Computed values

| formula | space group | system | functional | remark | result |
|---|---|---|---|---|---|
| vapor-phase elimination of atomic F from POF to give PO | - | - | B2GP-PLYP-D3(BJ)//ωB97X-D3(BJ) | not checked against measurements | dissociation energy at 0 K 5.52 eV |
| dissociation of adsorbed HBr into Br* and H* on Mo(110) at a Br precoverage of 3.6 nm⁻² | - | slab cell with a surface area of 1.12 nm² | optB88-vdW//rev-vdW-DF2 | not checked against measurements | reaction energy with each species adsorbed separately -2.32 eV |
| zinc blende GaN with Zn on 8.33% of the cation sites and Hf on 8.33% of the cation sites | - | stress-free, one quasi-random Ga40Zn4Hf4N48 cell | r2SCAN+rVV10 | - | average effective coordination number of N 4.0; average bond length of N 1.961 angstrom |
| GaAs | F-43m | Sb on Ga's site at the antiphase boundary on (110), after shear displacement parallel to the boundary plane, starting from the ideal structure, defect charge q = 0 | r2SCAN (VASP) | not checked against measurements; the reference site may not be converged | segregation energy at the site closest to the fault plane (negative = bound) -0.495 eV |
| polar orthorhombic (Pca21) ZrO2 with Ge on 6.25% of the cation sites | - | (001) film at +1% biaxial strain, one quasi-random Zr30Ge2O64 cell | r2SCAN+rVV10 | - | average effective coordination number of Ge 5.4; average bond length of Ge 1.910 angstrom; average effective coordination number of Zr 6.4; average bond length of Zr 2.138 angstrom; average effective coordination number of O 3.1; average bond length of O 2.117 angstrom |
| uncovered (111) face of copper | - | C atom (bonded to H and 2 C, and to Cu of the surface; one of 4 alike) of intact adsorbed CpH, 1.14 nm⁻² coverage | r2SCAN on r2SCAN+rVV10 geometries | - | ground-state Bader charge of C -0.14 e; final-state Bader charge of C, including the core-hole charge -1.21 e; ΔN$_{Bader}$ of the adsorbate (core-hole state minus ground state, overestimates charge transfer) 0.88; range (max − min) of C 1s shifts over like atoms in the initial-state approximation 0.23 eV |
| gas-phase reaction SiMe3(nPr) → SiHMe3 + propene | - | - | transition-state theory on ωB97M-V//PBE0-D3(BJ) | not checked against measurements | log10[k∞(200 °C)/s⁻¹] -26.6; log10[k∞(300 °C)/s⁻¹] -19.6; log10[k∞(400 °C)/s⁻¹] -14.7 |
| MgCl$_{2}$(10-14) | - | reaction MgBr* + Cl* + HBr(g) → MgBr2* + HCl(g) at a top Mg atom (originally bonded to 5 Cl), 1.56 nm² slab cell | ωB97M-V//r2SCAN+rVV10 | not checked against measurements | reaction energy of the ligand's uptake -0.02 eV |
| amorphous InGaZnO4 of low density (5.53 g/cm³) | - | H atom (neighbours Ga at 1.66 Å (which has 3 O), Zn at 1.75 Å (3 O); nearest O at 2.65 and 2.68 Å) at an O vacancy holding one H (charge 0; as H on metal; the missing O was bonded to 1 In, 1 Ga and 2 Zn; nearest metals Ga at 1.9 Å, Zn at 2.0 Å, In at 2.2 Å, Zn at 2.7 Å and Ga at 3.5 Å) | HSE06 on r2SCAN geometries | not checked against measurements; a learned potential made the glass; it may ionize in a larger cell; this form is never the stable one in HSE06 | isotropic ¹H HFCC 26.8 MHz; smallest-magnitude eigenvalue of the ¹H hyperfine matrix 21.4 MHz; second-strongest principal hyperfine coupling to the hydrogen-1 nucleus 22.3 MHz; ¹H hyperfine coupling tensor principal component (largest in magnitude) 36.6 MHz |
| amorphous InGaO_x (In/Ga = 1/1) | - | Ga atom (bonded to 6 O; to 5 O without the defect; 2.58 Å from the defect) at interstitial H (charge -1; as a hydroxyl; nearest metals Ga at 2.4 Å, Ga at 2.4 Å, Ga at 2.6 Å, In at 2.9 Å and In at 3.1 Å) | LAK on r2SCAN geometries | such values missed their lab check; a learned potential made the glass; it may ionize in a larger cell; metals trap two of the electrons, and in HSE06 such forms are almost never as stable as charge +1; includes a lasting rearrangement of the glass | ⁷¹Ga quadrupolar coupling constant C_Q -4.2 MHz |
| gaseous Nb(NH2)4 | - | name: tetraamidoniobium | PBE0-D3(BJ)//ωB97X-D3(BJ) | not checked against measurements; a ground state's spin is unsure; the ion is at best metastable | adiabatic EA -0.43 eV; vertical detachment energy (VDE) of the anion 0.69 eV |
| the gas-phase dissociation TiCl3(OtBu) → TiCl3 + OtBu | - | - | ωB97M-V//ωB97X-D3(BJ) | not checked against measurements | dissociation energy at 0 K 4.03 eV |
| ZrO$_{2}$:Bi (6.25 cat%) in the monoclinic P21/c phase with compensating V_O on 1.56% of sites | - | cell and ions relaxed to zero stress, single Zr$_{30}$Bi$_{2}$O$_{63}$ SQS cell | r2SCAN meta-GGA | not checked against measurements | average high-frequency dielectric constant ε$_{∞}$ 4.95 |
| Al-doped HfO2/SiO2 on Si(001) | - | O atom (bonded to 2 Si at 1.59 to 1.66 Å with an angle of 150°; 3.3 Å from the defect's centre; 1.0 Å into the amorphous SiO2 from the Si/SiO2 interface at the channel's upper face) at a Si dangling bond (backed by three Si) (charge -1; 0.3 Å into the Si from the Si/SiO2 interface at the channel's upper face) in a stack | HSE06 ΔSCF | atoms' shifts narrowly missed their lab check; one small model of the interface | O 1s core-level shift relative to the same atom in the defect-free structure -0.54 eV |
| neutral F atom interacting with a neutral Zn atom in vacuum | - | lowest state identified, atoms colliding head-on, vs. initial relative kinetic energy | scalar-relativistic ωB97M-V | not checked against measurements | r$_{min}$ at 1000 eV 0.4032 angstrom; r$_{min}$ at 3000 eV 0.2608 angstrom |
| a-InGaZnO (In:Ga:Zn = 5:1:6) | - | Zn atom (bonded to 4 O; 3.05 Å from the defect) at interstitial H (charge +1; as a hydroxyl; nearest metals Zn at 2.5 Å, In at 2.5 Å, Ga at 2.6 Å, Zn at 2.7 Å and Zn at 3.0 Å) | LAK on r2SCAN geometries | such values missed their lab check; a learned potential made the glass; includes a lasting rearrangement of the glass | ⁶⁷Zn quadrupole coupling constant (C_Q) 14.9 MHz |